First-principles data

| Crystal | Symmetry | Case | Method | Remark | Formation energy per atom [eV atom⁻¹] | observed |
|---|---|---|---|---|---|---|
| NiCoLa2O6 | #148 | - | PBE+U | - | -2.6 | - |
| AlGaSc2O6 | #8 | - | DFT-LDA | - | -3.3 | - |
| Ni4PdCoFe2 | #47 | - | PET-OMat-S (machine-learned potential) | - | 0.0 | - |
| KYTi2O6 | Amm2 | - | DFT (r2SCAN) | - | -3.3 | - |
| AlGaIn2S6 | #187 | - | DFT (PBEsol) | - | -0.6 | - |
| SnNiMn2 | #40 | - | DFT (PBE) | - | 0.0 | - |
| In4AlAsSb4 | P4mm | - | DFT (PBEsol) | - | 0.1 | - |
| NaBaLaTeO6 | F-43m | - | SevenNet-l3i5 (machine-learned potential) | - | -2.2 | - |
| Fe4SrCsAs4 | #12 | - | DFT (PBEsol) | - | -0.4 | - |
| AlBN2 | P-6m2 | - | DFT-LDA | doubtful: it includes the strain energy of another functional's geometry | -0.6 | - |
| NiPt2CoFe4 | #160 | - | DFT (r2SCAN) | doubtful: it includes the strain energy of another functional's geometry | -0.1 | - |
| GeS | #216 | - | PET-OMat-S (machine-learned potential) | doubtful: it includes the strain energy of another functional's geometry | 0.0 | GeS (Pnma): formation enthalpy -69 kJ/mol (298 K) |
| Al6WTi | #12 | - | DFT (r2SCAN) | - | -0.3 | - |
| TiTaNbN3 | P3m1 | - | DFT (r2SCAN) | doubtful: it includes the strain energy of another functional's geometry | -1.4 | - |
| TiNbAl2 | Pmmm | - | PET-OMat-S (machine-learned potential) | - | -0.4 | - |
| Ga2AgTi | #225 | - | SCAN | doubtful: it includes the strain energy of another functional's geometry | -0.1 | - |
| Bi2Au3PS6 | #164 | - | DFT (PBE) | - | 0.1 | - |
| TaGe2 | P6222 | - | DFT (r2SCAN) | - | -0.2 | - |
| Sn2SSe | R-3m | R-3m order with 25% unlike pairs | DFT (PBE) | - | -0.4 | - |
| BaZn2P2 | P-3m1 | - | PET-OMat-S (machine-learned potential) | - | -0.7 | - |
| Pd2PtCoSi4 | #6 | - | PET-OMat-S (machine-learned potential) | - | -0.6 | - |
| Sr2BiTaO6 | P4/mmm | - | vdW-DF2 | doubtful: it includes the strain energy of another functional's geometry | -2.7 | - |
| AlGaIn2Se6 | #146 | - | DFT (PBEsol) | - | -0.5 | - |
| Ru2CoNiSi8 | P2/m | - | DFT (PBE) | - | -0.3 | - |